PBEsol predicts that hcp scandium in No. 194 (under 1.5 GPa pressure) has a ΔV/V_0 of -2.448 %. PBEsol gives InGaO3 II (under 3 GPa pressure) a ΔV/V_0 of -1.530 %. PBEsol gives calcite-type scandium borate in No. 167 (under 1.5 GPa pressure) a ΔV/V_0 of -0.880 %. PBEsol gives delafossite AgInO2 in R-3m (at 10 GPa) a ΔV/V_0 of -7.005 %.